Calculated properties

S replacing O neighboring an O monovacancy (S_O–V_O) in monoclinic hafnium oxide in P2_1/c, No. 14 (charge -2, on the O site with 3 Hf at 2.04 to 2.14 Å) was studied in r2SCAN (remark: such values missed their lab check), where its initial-state O 1s binding-energy shift from the perfect crystal (one atom 3.8 Å from the defect's centre, the lower in value of 2 sorts there) equals -0.31 eV, its initial-state O 1s binding-energy shift from the perfect crystal (one atom 3.8 Å from the defect's centre, the higher in value of 2 sorts there) equals -0.21 eV, its initial-state O 1s binding-energy shift from the perfect crystal (one atom 3.9 Å from the defect's centre) equals -0.23 eV and its initial-state O 1s binding-energy shift from the perfect crystal (one atom 4.2 Å from the defect's centre) equals -0.23 eV.
Within ωB97M-V/SMD//B3LYP-D4, the second transition state in the aqueous oxidation of the Si-H bond of Si(OH)-H on an edge of a ten-atom cage cut from silicon and capped with H, as on a (100) face (a cluster model of silicon) by ClO⁻ (3 further explicit waters, etchant at 1 mol/L, multistep oxidation; at this point: H-O forms, Si-H breaks and O-Cl breaks) is found to have a Si-H Wiberg bond order (bond to the leaving group) of 0.62, an intrinsic atomic orbital charge on the central Si of 0.94 e and an intrinsic atomic orbital charge on the leaving H of -0.13 e.
An As atom (bonded to 1 Ga at 2.42 Å, 1 Al at 2.47 Å and 1 In at 2.66 Å; 5.5 Å from the defect's centre; 1.0 Å into the In0.5Ga0.5As from the interface) at a regular As-As bond with added 2 H (charge 0; 1.2 Å into the In0.5Ga0.5As from the interface) in a stack of As-terminated In0.5Ga0.5As(001)/Al2O3 heterostructure was studied in PBEsol ΔSCF on HSE06 geometries (remark: atoms' shifts narrowly missed their lab check; one small model of the interface; the alloy is an ordered stand-in; atoms move off their sites), where its core-level As 3d binding-energy shift (relative to the mean line inside the In0.5Ga0.5As without the defect) equals -0.34 eV, its initial-state part of the As 3d shift (relative to the mean line inside the In0.5Ga0.5As without the defect) equals -0.46 eV and its final-state (screening) part of the As 3d shift (relative to the mean line inside the In0.5Ga0.5As without the defect) equals 0.12 eV.
Within LAK on r2SCAN geometries, an H atom (neighbours Zn at 1.73 Å (which has 4 O), In at 1.84 Å (5 O); nearest O at 2.42 and 2.50 Å) at an O vacancy with one H 2.3 Å away (charge 0; as H on metal; the missing O was bonded to 2 In and 1 Ga; the metals nearest to the vacant site are Ga at 1.6 Å, In at 1.9 Å, In at 3.3 Å, In at 3.4 Å and Ga at 3.6 Å) in amorphous In-Ga-Zn oxide (In:Ga:Zn = 2:3:1) (remark: a learned potential made the glass; this form is never the stable one in HSE06) is found to have a net s spin on the atom (in its PAW sphere) of 0.010 electrons.